[r2SCAN] TiNbGe (P4/nmm): interband part of Im ε(ω) at a photon energy of 0.5 eV = 69, interband part of Im ε(ω) at a photon energy of 0.75 eV = 50, interband part of Im ε(ω) at a photon energy of 1 eV = 39, interband part of Im ε(ω) at a photon energy of 1.25 eV = 32, interband part of Im ε(ω) at a photon energy of 1.5 eV = 26, interband part of Im ε(ω) at a photon energy of 2 eV = 19
[r2SCAN+rVV10] CsTl₂Br₄ (Cmcm): interband part of Im ε(ω) at a photon energy of 3 eV = 0.79, interband part of Im ε(ω) at a photon energy of 5 eV = 4.4
[r2SCAN] Ta₂PdPt₉ (P4/mmm): interband part of Im ε(ω) at a photon energy of 3 eV = 23, interband part of Im ε(ω) at a photon energy of 5 eV = 7.6
[r2SCAN] Ti₂RhGe₂ (P4/mbm): interband part of Im ε(ω) at a photon energy of 0.5 eV = 43, interband part of Im ε(ω) at a photon energy of 0.75 eV = 39, interband part of Im ε(ω) at a photon energy of 1 eV = 30, interband part of Im ε(ω) at a photon energy of 1.25 eV = 28, interband part of Im ε(ω) at a photon energy of 1.5 eV = 25, interband part of Im ε(ω) at a photon energy of 2 eV = 22
[r2SCAN] Ca₂MgIr₃Ge₄ (P4̄m2): interband part of Im ε(ω) at a photon energy of 0.5 eV = 79, interband part of Im ε(ω) at a photon energy of 0.75 eV = 62, interband part of Im ε(ω) at a photon energy of 1 eV = 40, interband part of Im ε(ω) at a photon energy of 1.25 eV = 29, interband part of Im ε(ω) at a photon energy of 1.5 eV = 20, interband part of Im ε(ω) at a photon energy of 2 eV = 8.8
[r2SCAN+rVV10] Y₅AuTe₄ (I4/m): interband part of Im ε(ω) at a photon energy of 0.5 eV = 44, interband part of Im ε(ω) at a photon energy of 0.75 eV = 34, interband part of Im ε(ω) at a photon energy of 1 eV = 22, interband part of Im ε(ω) at a photon energy of 1.25 eV = 18, interband part of Im ε(ω) at a photon energy of 1.5 eV = 11, interband part of Im ε(ω) at a photon energy of 2 eV = 8.0
[r2SCAN] W₁₃Mo₃ (Amm2): interband part of Im ε(ω) at a photon energy of 0.5 eV = 20, interband part of Im ε(ω) at a photon energy of 0.75 eV = 27, interband part of Im ε(ω) at a photon energy of 1 eV = 20, interband part of Im ε(ω) at a photon energy of 1.25 eV = 17, interband part of Im ε(ω) at a photon energy of 1.5 eV = 19, interband part of Im ε(ω) at a photon energy of 2 eV = 27
[r2SCAN] Ca₂Ag₃InGa₄ (P4̄m2): interband part of Im ε(ω) at a photon energy of 0.5 eV = 88, interband part of Im ε(ω) at a photon energy of 0.75 eV = 42, interband part of Im ε(ω) at a photon energy of 1 eV = 23, interband part of Im ε(ω) at a photon energy of 1.25 eV = 16, interband part of Im ε(ω) at a photon energy of 1.5 eV = 13, interband part of Im ε(ω) at a photon energy of 2 eV = 9.6
[r2SCAN] NiAs-type RhBi: interband part of Im ε(ω) at a photon energy of 0.5 eV = 20, interband part of Im ε(ω) at a photon energy of 0.75 eV = 28, interband part of Im ε(ω) at a photon energy of 1 eV = 42, interband part of Im ε(ω) at a photon energy of 1.25 eV = 28, interband part of Im ε(ω) at a photon energy of 1.5 eV = 18, interband part of Im ε(ω) at a photon energy of 2 eV = 12
[r2SCAN] VCoNiAl (F4̄3m): interband part of Im ε(ω) at a photon energy of 0.5 eV = 8.1, interband part of Im ε(ω) at a photon energy of 0.75 eV = 11, interband part of Im ε(ω) at a photon energy of 1 eV = 12, interband part of Im ε(ω) at a photon energy of 1.25 eV = 15, interband part of Im ε(ω) at a photon energy of 1.5 eV = 16, interband part of Im ε(ω) at a photon energy of 2 eV = 27
[r2SCAN] CaLaIr2Zn (Imm2): interband part of Im ε(ω) at a photon energy of 0.5 eV = 27, interband part of Im ε(ω) at a photon energy of 0.75 eV = 35, interband part of Im ε(ω) at a photon energy of 1 eV = 23, interband part of Im ε(ω) at a photon energy of 1.25 eV = 24, interband part of Im ε(ω) at a photon energy of 1.5 eV = 26, interband part of Im ε(ω) at a photon energy of 2 eV = 17
[r2SCAN] HfAl₄C₄ (P3̄m1): interband part of Im ε(ω) at a photon energy of 3 eV = 2.5, interband part of Im ε(ω) at a photon energy of 5 eV = 9.3
[r2SCAN] Y4NiRh (C2/c): interband part of Im ε(ω) at a photon energy of 0.5 eV = 82, interband part of Im ε(ω) at a photon energy of 0.75 eV = 43, interband part of Im ε(ω) at a photon energy of 1 eV = 32, interband part of Im ε(ω) at a photon energy of 1.25 eV = 24, interband part of Im ε(ω) at a photon energy of 1.5 eV = 18, interband part of Im ε(ω) at a photon energy of 2 eV = 14
[r2SCAN] YSc₃Ag₂ (Pmc2₁): interband part of Im ε(ω) at a photon energy of 0.5 eV = 52, interband part of Im ε(ω) at a photon energy of 0.75 eV = 38, interband part of Im ε(ω) at a photon energy of 1 eV = 32, interband part of Im ε(ω) at a photon energy of 1.25 eV = 29, interband part of Im ε(ω) at a photon energy of 1.5 eV = 24, interband part of Im ε(ω) at a photon energy of 2 eV = 13
[r2SCAN+rVV10] Sr₆Si₂ON (Fm3̄m): interband part of Im ε(ω) at a photon energy of 3 eV = 8.2, interband part of Im ε(ω) at a photon energy of 5 eV = 5.3
[r2SCAN] Au₅Zn₃In (P6₃/mcm): interband part of Im ε(ω) at a photon energy of 3 eV = 7.6, interband part of Im ε(ω) at a photon energy of 5 eV = 3.5
[r2SCAN] LaCo₃Ga₂ (P6/mmm): interband part of Im ε(ω) at a photon energy of 3 eV = 14, interband part of Im ε(ω) at a photon energy of 5 eV = 7.6
[r2SCAN] AuSbTeO₆ (P3̄1c): interband part of Im ε(ω) at a photon energy of 0.5 eV = 1.7, interband part of Im ε(ω) at a photon energy of 0.75 eV = 2.5, interband part of Im ε(ω) at a photon energy of 1 eV = 2.4, interband part of Im ε(ω) at a photon energy of 1.25 eV = 2.3, interband part of Im ε(ω) at a photon energy of 1.5 eV = 2.0, interband part of Im ε(ω) at a photon energy of 2 eV = 1.8
[r2SCAN] SrPdAu (C2/m): interband part of Im ε(ω) at a photon energy of 0.5 eV = 18, interband part of Im ε(ω) at a photon energy of 0.75 eV = 14, interband part of Im ε(ω) at a photon energy of 1 eV = 13, interband part of Im ε(ω) at a photon energy of 1.25 eV = 13, interband part of Im ε(ω) at a photon energy of 1.5 eV = 13, interband part of Im ε(ω) at a photon energy of 2 eV = 14
[r2SCAN] CoNiCu (P4/nmm): interband part of Im ε(ω) at a photon energy of 3 eV = 12, interband part of Im ε(ω) at a photon energy of 5 eV = 4.4
[r2SCAN] Pd₂Ag₂Au₇ (Immm): interband part of Im ε(ω) at a photon energy of 3 eV = 9.3, interband part of Im ε(ω) at a photon energy of 5 eV = 4.9
[r2SCAN] TbRu₂P₂ (I4/mmm): interband part of Im ε(ω) at a photon energy of 0.5 eV = 28, interband part of Im ε(ω) at a photon energy of 0.75 eV = 23, interband part of Im ε(ω) at a photon energy of 1 eV = 26, interband part of Im ε(ω) at a photon energy of 1.25 eV = 20, interband part of Im ε(ω) at a photon energy of 1.5 eV = 15, interband part of Im ε(ω) at a photon energy of 2 eV = 14
[r2SCAN] VMnFeIr (F4̄3m): interband part of Im ε(ω) at a photon energy of 3 eV = 20, interband part of Im ε(ω) at a photon energy of 5 eV = 10
[r2SCAN] Mg3In2Ga2 (C2/m): interband part of Im ε(ω) at a photon energy of 3 eV = 7.2, interband part of Im ε(ω) at a photon energy of 5 eV = 1.4